According to GLLB-SC, PbBrI (F-43m, no. 216) (at 4 GPa) has a theoretical band gap of 3.61 eV.

At the r2SCAN level, SnSi5C6 (Cm) (-2.4% biaxial strain in the (001) plane) shows an a of 11.48 Å, a lattice constant b of 3.074 Å, a lattice parameter c of 7.607 Å, a D_calc of 4.250 g/cm3, a mean nearest-neighbour distance of 1.880 Å and a shortest Sn–X distance (X in the first shell) of 2.048 Å.